formula; symmetry; functional; remark; result
tungsten aluminium boride MAB phase; -; HSE06 with spin–orbit coupling; -; "intrinsic Seebeck coefficient at 300 K with DOS scattering 10 μV K⁻¹; intrinsic Seebeck coefficient at 600 K with DOS scattering 11 μV K⁻¹; intrinsic Seebeck coefficient at 900 K with DOS scattering 9 μV K⁻¹"
IrSbP; P21/c; HSE06 with spin–orbit coupling; -; intrinsic Seebeck coefficient at 900 K with DOS scattering 695 μV K⁻¹
GaGeAsSe; P3m1; HSE06 with spin–orbit coupling; -; "intrinsic Seebeck coefficient at 600 K with DOS scattering 402 μV K⁻¹; intrinsic Seebeck coefficient at 900 K with DOS scattering 337 μV K⁻¹"
MgHg3Se4; I-42m; HSE06 with spin–orbit coupling; -; "intrinsic Seebeck coefficient at 600 K with DOS scattering -550 μV K⁻¹; intrinsic Seebeck coefficient at 900 K with DOS scattering -354 μV K⁻¹"
ZnSc₂Se₄ spinel; -; r²SCAN with spin–orbit coupling; The undoped crystal's own electrons and holes change the coefficient by 10 μV/K or more up to 10¹⁸ per cm³ at 600 K and up to 10¹⁹ at 900 K, and the second set's often at heavier doping and lower temperature too. Those values, of which some even have their sign reversed, hang on the gap, and on giving electrons and holes the same relaxation time. r2SCAN usually makes a gap too narrow. HSE06 gives these bands a gap of 0.85 eV; "intrinsic Seebeck coefficient at 300 K with DOS scattering -603 μV K⁻¹; intrinsic Seebeck coefficient at 600 K with DOS scattering -324 μV K⁻¹; intrinsic Seebeck coefficient at 900 K with DOS scattering -230 μV K⁻¹"
Ba₂BiAlO₆; #225; r²SCAN with spin–orbit coupling; The undoped crystal's own electrons and holes change the coefficient by 10 μV/K or more up to 10¹⁸ per cm³ at 300 K, up to 10²⁰ at 600 K and up to 10²⁰ at 900 K, and the second set's often at heavier doping and lower temperature too. Those values, of which some even have their sign reversed, hang on the gap, and on giving electrons and holes the same relaxation time. r2SCAN usually makes a gap too narrow. HSE06 gives these bands a gap of 1.24 eV; "intrinsic Seebeck coefficient at 300 K with DOS scattering -430 μV K⁻¹; intrinsic Seebeck coefficient at 600 K with DOS scattering -188 μV K⁻¹; intrinsic Seebeck coefficient at 900 K with DOS scattering -123 μV K⁻¹"
NdZnSbO; P4/nmm; r²SCAN with spin–orbit coupling; The undoped crystal's own electrons and holes change the coefficient by 10 μV/K or more up to 10¹⁸ per cm³ at 300 K, up to 10¹⁹ at 600 K and up to 10²⁰ at 900 K, and the second set's often at heavier doping and lower temperature too. Those values, of which some even have their sign reversed, hang on the gap, and on giving electrons and holes the same relaxation time. r2SCAN usually makes a gap too narrow. In the DFT code and without spin-orbit coupling, HSE06 gives these bands a gap of 0.83 eV; "intrinsic Seebeck coefficient at 300 K with DOS scattering -275 μV K⁻¹; intrinsic Seebeck coefficient at 600 K with DOS scattering -206 μV K⁻¹; intrinsic Seebeck coefficient at 900 K with DOS scattering -165 μV K⁻¹"
hexagonal antiperovskite Ba3SbN; P63/mmc; HSE06 with spin–orbit coupling; -; intrinsic Seebeck coefficient at 900 K with DOS scattering 402 μV K⁻¹
Sc2Te3; R-3; HSE06 with spin–orbit coupling; -; "intrinsic Seebeck coefficient at 300 K with DOS scattering 882 μV K⁻¹; intrinsic Seebeck coefficient at 600 K with DOS scattering 444 μV K⁻¹; intrinsic Seebeck coefficient at 900 K with DOS scattering 304 μV K⁻¹"
BaBiAlS₄; #11; r²SCAN with spin–orbit coupling; -; intrinsic Seebeck coefficient at 900 K with DOS scattering 623 μV K⁻¹
ScRhSi₂; #62; HSE06 with spin–orbit coupling; -; "intrinsic Seebeck coefficient at 300 K with DOS scattering -6 μV K⁻¹; intrinsic Seebeck coefficient at 600 K with DOS scattering 3 μV K⁻¹; intrinsic Seebeck coefficient at 900 K with DOS scattering 8 μV K⁻¹"
Heusler YPd₂Sb; -; r²SCAN with spin–orbit coupling; The undoped crystal's own electrons and holes change the coefficient by 10 μV/K or more up to 10²¹ per cm³ at 300 K, up to 10²¹ at 600 K and up to 10²¹ at 900 K, and the second set's often at heavier doping and lower temperature too. Those values, of which some even have their sign reversed, hang on the overlap, and on giving electrons and holes the same relaxation time. HSE06 gives these bands no gap; "intrinsic Seebeck coefficient at 300 K with DOS scattering -14 μV K⁻¹; intrinsic Seebeck coefficient at 600 K with DOS scattering -21 μV K⁻¹; intrinsic Seebeck coefficient at 900 K with DOS scattering -25 μV K⁻¹"
Hg2ZnSe3; Cc; r²SCAN with spin–orbit coupling; The undoped crystal's own electrons and holes change the coefficient by 10 μV/K or more up to 10¹⁹ per cm³ at 300 K, up to 10²⁰ at 600 K and up to 10²⁰ at 900 K, and the second set's often at heavier doping and lower temperature too. Those values, of which some even have their sign reversed, hang on the gap, and on giving electrons and holes the same relaxation time. r2SCAN usually makes a gap too narrow. HSE06 gives these bands a gap of 0.47 eV; "intrinsic Seebeck coefficient at 300 K with DOS scattering -21 μV K⁻¹; intrinsic Seebeck coefficient at 600 K with DOS scattering -9 μV K⁻¹; intrinsic Seebeck coefficient at 900 K with DOS scattering -13 μV K⁻¹"
Tl₃SbS₃; #160; HSE06 with spin–orbit coupling; -; intrinsic Seebeck coefficient at 900 K with DOS scattering -584 μV K⁻¹
SmN (samarium mononitride); #225; HSE; -; "intrinsic Seebeck coefficient at 600 K with DOS scattering -472 μV K⁻¹; intrinsic Seebeck coefficient at 900 K with DOS scattering -346 μV K⁻¹"
La₂ZrS₅; #62; HSE06 with spin–orbit coupling; -; intrinsic Seebeck coefficient at 900 K with DOS scattering -130 μV K⁻¹